Task: estimate the HSE06 ΔSCF on r2SCAN+rVV10 geometries result for an N atom (bonded to 3 C) of gaseous trimethylamine (NMe3) (in the isolated-molecule limit).
Answer: binding energy E_b of the nitrogen 1s level with respect to the vacuum level on a scale anchored to one measured peak 404.79 eV and XPS chemical shift of N 1s vs. N bonded to 3 H in NH₃(g) -0.73 eV

Task: estimate the PW6B95-D3(BJ)//ωB97X-D3(BJ) result for the gas-phase formation of TiCl₃I and AlClI₂ from TiCl₄ and AlI₃ via ligand exchange (remark: not checked against measurements).
Answer: reaction enthalpy ΔH_r (298 K) -0.3 kJ/mol

Task: estimate the PBEsol result for O atoms randomly occupying interstitial sites in Al₃Ti (No. 139) (tetragonal D022, 6.2 defects for every 100 host lattice sites).
Answer: typical O–O nearest-neighbor distance 3.01 Å, typical nearest-neighbor distance from O to Ti 2.10 Å, typical nearest-neighbor distance from O to Al 1.82 Å, typical Ti–Ti nearest-neighbor distance 3.78 Å, typical nearest-neighbor distance from Ti to Al 2.68 Å and typical Al–Al nearest-neighbor distance 2.70 Å

Q: What does HSE06 on r2SCAN geometries give for a Ga atom (neighbours O at 1.83, 1.91, 1.99, 2.02 and 2.11 Å; nearest metal Ga at 2.98 Å; 2.09 Å from the defect) at an O vacancy (charge +1; the missing O was bonded to 1 In and 3 Ga; nearest metals In at 2.0 Å, Ga at 2.1 Å, Ga at 2.2 Å, Ga at 2.4 Å and Ga at 3.1 Å) in amorphous In-Ga oxide (In:Ga = 1:2) (remark: not checked against measurements; a learned potential made the glass; this method's Ga and In couplings were 30 to 70% too small in two measured radicals; the isotropic part lacks core polarization; this form is never the stable one in HSE06)?
A: The A_iso(⁶⁹Ga) is 188 MHz, the ⁶⁹Ga hyperfine tensor principal component with the smallest absolute value is 180 MHz, the ⁶⁹Ga hyperfine tensor eigenvalue of second-largest magnitude is 180 MHz and the principal ⁶⁹Ga hyperfine coupling constant of largest magnitude is 203 MHz.

Q: What does r2SCAN+rVV10 give for the etch step (*Si)2(*SiH)Si(OH) + H2O(g) + H2O(g) → (*Si)2Si(OH)2 + *SiH2 + H2O(g) (H2O breaking the Si-Si dimer bond, with a second H2O as the proton's relay) on Si(100)-(2×1) with mixed OH/H termination, one OH and one H on every dimer, all OH on a common side of the row (1.18 nm² supercell) (remark: not checked against measurements)?
A: The total adsorption energy of both molecules before reaction, negative if bound is -1.39 eV, the reaction energy from the separated reactants to the separated products is -1.06 eV, the ΔE_rxn (separated reactants → adsorbed products, before desorption) is -1.40 eV and the product desorption energy is 0.34 eV.

Task: estimate the scalar-relativistic r2SCAN result for a pair of neutral Zn and Ir atoms in vacuum (lowest electronic state found, classical scattering, repulsive part of the potential, vs. center-of-mass energy) (remark: not checked against measurements).
Answer: momentum-transfer cross section at 100 eV 4.43 Å², momentum-transfer cross section at 300 eV 2.86 Å², momentum-transfer cross section at 1000 eV 1.64 Å² and momentum-transfer cross section at 3000 eV 0.930 Å²

Task: estimate the r2SCAN+rVV10 result for anatase TiO₂ (100) (bulk I41/amd, free-standing slab, 6 cation layers) (nothing adsorbed on either face) (remark: not checked against measurements; the k-mesh can miss a band edge).
Answer: electron affinity from the bulk CBM, averaged over both surfaces 4.89 eV

Q: What does HSE06 give for chlorine on the oxygen site next to an oxygen vacancy in bixbyite In₂O₃ (No. 206) (lowest-energy structure on the migration pathway) (remark: a rival form or path lies close; not checked against measurements)?
A: The relaxation volume of the defect with charge +3, electron chemical potential at the VBM is 15.4 Å^3 and the ΔV_rel (q = +3, E_F = E_C) is 33.3 Å^3.

Q: What does r2SCAN + Landauer transport give for the nitrogen-containing Σ = 3 (112)[11̄0] symmetrical tilt boundary in face-centred cubic Cu (interstitial impurity, 1.6 impurity atoms per nm²) (remark: this method missed its lab check on pure metals' clean boundaries; may not be converged)?
A: The solute contribution to the specific grain boundary resistance is 0.258 fΩ m², the specific resistance is 0.363 fΩ m², the 1 − T̄ (T̄ = mean electron transmission probability) is 29.0 % and the Landauer–Büttiker conductance per unit area is 0.7998 ×10¹⁵ S/m².

Q: What does detailed balance with unit sticking on optB88-vdW//rev-vdW-DF2 give for Ru(CO)4 adsorbed on Ru/Si-terminated CsCl-type RuSi(110) (remark: the same calculation in rev-vdW-DF2 missed its lab check on binding energies)?
A: The log10 of the thermal desorption rate constant k_des in s⁻¹ at 200 °C is -15.7, the log10 of the thermal desorption rate constant k_des in s⁻¹ at 300 °C is -9.9 and the log10 of the thermal desorption rate constant k_des in s⁻¹ at 400 °C is -5.8.

Q: What does PBEsol + non-self-consistent spin-orbit coupling on rescaled r2SCAN geometries give for a freestanding 1.25-nm-diameter nanowire oriented along the [110] direction of NbP (No. 109) (periodic Nb₁₈P₁₈ cell of 36 atoms, current parallel to the wire, at 300 K) (remark: not checked against measurements; partly reconstructed from the ideal cut; functionals differ widely on its moments; its moments gain little, and may vanish with more k-points; the k-mesh may miscount a channel)?
A: The ballistic conductance G_b with E_F shifted by -0.2 eV is 3.38 G₀, the ballistic conductance G_b with E_F shifted by -0.1 eV is 2.80 G₀, the ballistic conductance G_b with E_F shifted by +0.1 eV is 2.54 G₀ and the ballistic conductance G_b with E_F shifted by +0.2 eV is 3.43 G₀.

Q: What does ωB97X-D3(BJ) give for gaseous TaCl5(PMe3)⁻ (doublet, anion of: pentachloro(trimethylphosphine)tantalum)?
A: The shortest central atom–ligand distance d(Ta–Cl) is 2.367 Å, the maximum Ta–Cl distance (central atom to ligand) is 2.428 Å, the Ta–P interatomic distance is 2.597 Å, the narrowest Cl–Ta–Cl angle is 89 °, the ∠(Cl–Ta–Cl)_max is 175 ° and the smallest angle between Ta–Cl and Ta–P bonds at the same Ta atom is 77 °.

Task: estimate the r2SCAN-D4//ωB97X-D3(BJ) result for gaseous WOCl4(PMe3) (name: tetrachlorooxo(trimethylphosphine)tungsten) (remark: not checked against measurements).
Answer: vertical ionization energy 9.22 eV, AIE (cation is a loosely bound fragment complex) 8.12 eV, electron affinity at the fixed neutral geometry 2.59 eV, adiabatic electron affinity E_ea 3.03 eV and vertical electron detachment energy of the anion 3.25 eV

Task: estimate the r2SCAN result for InP (No. 216) ((110) biaxial tension, equal in-plane strains, zero out-of-plane normal stress).
Answer: average in-plane true stress at 12% biaxial strain 10.9 GPa, average in-plane true stress at 14% biaxial strain 11.5 GPa, average in-plane true stress at 16% biaxial strain 11.8 GPa, average in-plane true stress at 18% biaxial strain 11.8 GPa and average in-plane true stress at 20% biaxial strain 11.6 GPa

Q: What does HSE06-D3//r2SCAN+rVV10 give for SiH₄ adsorbed on GaN(0001) with OH on 3/4 of the top Ga atoms and H₂O on the remaining 1/4 (0.95 intact molecules per nm²) (remark: not checked against measurements; the slab has an unscreened polarization field; the surface is metastable, as it has a lower form; at best metastable, as a reacted form is lower in r2SCAN+rVV10)?
A: The E_ads (negative for stable adsorption) is -0.24 eV.

Task: estimate the LDA result for AlN in the NaCl (B1) structure containing 33.3% yttrium on the metal sites (unstressed, disorder represented by a single Al₃₂Y₁₆N₄₈ quasirandom cell) (remark: not checked against measurements).
Answer: unit-cell dimension a 4.388 Å